First-principles data

At the DFT-PBEsol level, SrPbN₂ (I4̄2d) (remark: doubtful: the cell is unstable against strain in DFT) shows an elastic tensor component C11 of 192.2 GPa, an elastic tensor component C12 of 62.68 GPa, an elastic tensor component C13 of 56.88 GPa, an elastic tensor component C33 of 57.70 GPa and an elastic tensor component C44 of 34.06 GPa.

At the EAM (force field) level, TiCuAl₄ (P4/mmm) (remark: doubtful: it relaxed to a cell whose proportions differ from the given one's by over 8%) shows an elastic tensor component C11 of 59.83 GPa, an elastic tensor component C12 of 112.7 GPa, an elastic tensor component C13 of 72.51 GPa, an elastic tensor component C33 of 88.69 GPa and an elastic tensor component C44 of 9.04 GPa.

At the PET-MAD-S 1.6 (machine-learned potential) level, Hf2ZrCN (R3m) (remark: doubtful: the cell is unstable against strain in DFT) shows an elastic tensor component C11 of 243.6 GPa, an elastic tensor component C12 of 68.93 GPa, an elastic tensor component C13 of 60.13 GPa, an elastic tensor component C33 of 281.0 GPa and an elastic tensor component C44 of -144.4 GPa.

According to EAM (force field), Mg₂Pd (P3̄m1) has an elastic tensor component C11 of 114.4 GPa, an elastic tensor component C12 of 51.65 GPa, an elastic tensor component C13 of 28.54 GPa, an elastic tensor component C33 of 99.87 GPa and an elastic tensor component C44 of 14.72 GPa.

According to PET-MAD-S 1.6 (machine-learned potential), Tl₂ZnF₄ (I4/mmm) has an elastic tensor component C11 of 75.64 GPa, an elastic tensor component C12 of 30.75 GPa, an elastic tensor component C13 of 28.89 GPa, an elastic tensor component C33 of 62.33 GPa and an elastic tensor component C44 of -0.53 GPa.

According to PET-OMat-S (machine-learned potential), CoNi₂Ge₃ (P4/mmm) has an elastic tensor component C11 of 151.2 GPa, an elastic tensor component C12 of 114.9 GPa, an elastic tensor component C13 of 113.4 GPa, an elastic tensor component C33 of 134.1 GPa and an elastic tensor component C44 of -16.67 GPa.

According to DFT-PBEsol, MoRuCu (I4mm) (remark: doubtful: the cell is unstable against strain in DFT) has an elastic tensor component C11 of 253.8 GPa, an elastic tensor component C12 of 297.6 GPa, an elastic tensor component C13 of 198.6 GPa, an elastic tensor component C33 of 378.3 GPa and an elastic tensor component C44 of 133.4 GPa.

According to MACE-MPA-0 (machine-learned potential), Ti₂GaAl (Fm3̄m) (remark: doubtful: the cell is unstable against strain in DFT) has an elastic tensor component C11 of 21.55 GPa, an elastic tensor component C12 of 123.7 GPa and an elastic tensor component C44 of 49.96 GPa.

At the PET-MAD-S 1.6 (machine-learned potential) level, Na₂AsF₅ (I4mm) shows an elastic tensor component C11 of 66.11 GPa, an elastic tensor component C12 of 16.29 GPa, an elastic tensor component C13 of 16.40 GPa, an elastic tensor component C33 of 49.11 GPa and an elastic tensor component C44 of -30.25 GPa.

At the vdW-DF3-opt2 level, NiAu₂Si (I4/mmm) (remark: doubtful: the cell is unstable against strain in DFT) shows an elastic tensor component C11 of 72.84 GPa, an elastic tensor component C12 of 249.2 GPa, an elastic tensor component C13 of 135.9 GPa, an elastic tensor component C33 of 155.9 GPa and an elastic tensor component C44 of 21.52 GPa.

According to DFT-PBEsol, V₄PdZn (P4/mmm) (remark: doubtful: the cell is unstable against strain in DFT) has an elastic tensor component C11 of 320.4 GPa, an elastic tensor component C12 of 122.2 GPa, an elastic tensor component C13 of 126.3 GPa, an elastic tensor component C33 of 303.5 GPa and an elastic tensor component C44 of 64.68 GPa.

According to PET-MAD-S 1.6 (machine-learned potential), KSbF₆ (Fm3̄m) has an elastic tensor component C11 of 51.56 GPa, an elastic tensor component C12 of 0.47 GPa and an elastic tensor component C44 of 0.27 GPa.

According to HSEsol, Ti₂Zn (P6̄2m) (remark: doubtful: the cell is unstable against strain in DFT) has an elastic tensor component C11 of 50.24 GPa, an elastic tensor component C12 of 154.7 GPa, an elastic tensor component C13 of 127.1 GPa, an elastic tensor component C33 of 148.1 GPa and an elastic tensor component C44 of 50.76 GPa.

According to DFT-PBEsol, W₄AlC₂As (P6̄m2) (remark: doubtful: the cell is unstable against strain in DFT) has an elastic tensor component C11 of 346.3 GPa, an elastic tensor component C12 of 110.6 GPa, an elastic tensor component C13 of 196.9 GPa, an elastic tensor component C33 of 379.3 GPa and an elastic tensor component C44 of -151.7 GPa.

According to DFT-PBEsol, Ir4Ga3Ge (P4/mmm) (remark: doubtful: the cell is unstable against strain in DFT) has an elastic tensor component C11 of 153.8 GPa, an elastic tensor component C12 of 375.7 GPa, an elastic tensor component C13 of 190.3 GPa, an elastic tensor component C33 of 342.4 GPa and an elastic tensor component C44 of 66.01 GPa.

At the MACE-MPA-0 (machine-learned potential) level, Mg₂ScPt₃ (P4/mmm) shows an elastic tensor component C11 of 122.9 GPa, an elastic tensor component C12 of 124.4 GPa, an elastic tensor component C13 of 102.5 GPa, an elastic tensor component C33 of 178.0 GPa and an elastic tensor component C44 of 61.27 GPa.

According to SG4, TlAgSe (P4/nmm) has an elastic tensor component C11 of 52.11 GPa, an elastic tensor component C12 of 22.75 GPa, an elastic tensor component C13 of 31.45 GPa, an elastic tensor component C33 of 42.52 GPa and an elastic tensor component C44 of -0.48 GPa.

According to PET-MAD-S 1.6 (machine-learned potential), PtGaAgZn (P4mm) has an elastic tensor component C11 of 158.6 GPa, an elastic tensor component C12 of 55.95 GPa, an elastic tensor component C13 of 75.52 GPa, an elastic tensor component C33 of 120.5 GPa and an elastic tensor component C44 of -8.26 GPa.

According to DFT-PBEsol, Sb3GaS3Se3 (R3) (remark: doubtful: the cell is unstable against strain in DFT) has an elastic tensor component C11 of 49.74 GPa, an elastic tensor component C12 of 39.74 GPa, an elastic tensor component C13 of 19.10 GPa, an elastic tensor component C33 of 29.10 GPa and an elastic tensor component C44 of 2.28 GPa.

According to DFT-PBEsol, Ti₆Al₂O (P3̄m1) (remark: doubtful: the cell is unstable against strain in DFT) has an elastic tensor component C11 of 155.2 GPa, an elastic tensor component C12 of 181.1 GPa, an elastic tensor component C13 of 73.02 GPa, an elastic tensor component C33 of 278.4 GPa and an elastic tensor component C44 of 51.01 GPa.

According to SOGGA, NaInS₂ (P3m1) (remark: doubtful: the cell is unstable against strain in DFT) has an elastic tensor component C11 of 86.65 GPa, an elastic tensor component C12 of 36.55 GPa, an elastic tensor component C13 of 26.80 GPa, an elastic tensor component C33 of 95.76 GPa and an elastic tensor component C44 of -9.22 GPa.

At the DFT-PBEsol level, Rb₂PbCl₆ (P3̄m1) shows an elastic tensor component C11 of 29.00 GPa, an elastic tensor component C12 of 10.20 GPa, an elastic tensor component C13 of 3.18 GPa, an elastic tensor component C33 of 12.60 GPa and an elastic tensor component C44 of -0.35 GPa.

At the DFT-HSE06 level, VCo2Zn (P4/mmm) (remark: doubtful: the cell is unstable against strain in DFT) shows an elastic tensor component C11 of 250.3 GPa, an elastic tensor component C12 of 278.7 GPa, an elastic tensor component C13 of 125.6 GPa, an elastic tensor component C33 of 294.4 GPa and an elastic tensor component C44 of 85.11 GPa.

At the DFT-PBEsol level, CaGa₂Se₄ (P4̄2m) shows an elastic tensor component C11 of 46.91 GPa, an elastic tensor component C12 of 43.05 GPa, an elastic tensor component C13 of 22.64 GPa, an elastic tensor component C33 of 50.72 GPa and an elastic tensor component C44 of -3.58 GPa.